Calculations on CoNiF2Br2 (Pm, No. 6) with HSE06 yield a magnetization M of 0.83 μB/atom. With r2SCAN, we obtain for InAl3N3P (Pm) a volume per atom of 13.7 Å^3/atom. Calculations on BaNiO3 (barium nickel trioxide) (P63mc, No. 186) (+0.8% uniaxial strain along [1-100]) with PBEsol (remark: without LO-TO splitting) yield a maximum zone-center phonon frequency (no LO-TO splitting) of 640 cm⁻¹. With rMS-RPBEl, we obtain for MnNi (P4/mmm, No. 123) (on the lattice of MnCu) a magnetization M of 0.00 μB/atom. Calculations on TiTaMg2 (P4/mmm, No. 123) with r2SCAN+rVV10 yield a magnetization M of 0.27 μB/atom. With r2SCAN+D3(BJ), we obtain for ordered Mg0.8Zn0.2S (I4/m, No. 87) a calculated min. direct gap of 2.767 eV. Calculations on Lu2C3N6 (R-3c, No. 167) with r2SCAN yield a minimum optical phonon frequency ω_min at the Γ point (imaginary modes negative) of 52.03 cm⁻¹. Calculations on InPO4 (indium(III) phosphate) (I41/amd, No. 141) with revM11 yield a calculated electronic band gap of 11.21 eV. Experimentally, InPO4 (orthorhombic, Cmcm) has a band gap of 4.5 eV. Calculations on Rb2MgCdF6 (Fm-3m, No. 225) (+0.75% biaxial strain in the (001) plane) with optB88-vdW yield a calculated electronic band gap of 5.19 eV. With HISS, we obtain for Rb2NaRhI4Br2 (C2/m, No. 12) (at 1 GPa) a calculated electronic band gap of 2.39 eV. Calculations on K2HfH6 (P-62m, No. 189) with PET-MAD-S 1.6 (machine-learned potential) (remark: without LO-TO splitting) yield a maximum zone-center phonon frequency (no LO-TO splitting) of 1331 cm⁻¹. Calculations on BaAu2PbTe4 (I222, No. 23) with LDA (remark: doubtful: it relaxed to a cell whose proportions differ from the given one's by over 8%) yield a volume per atom of 31.1 Å^3/atom.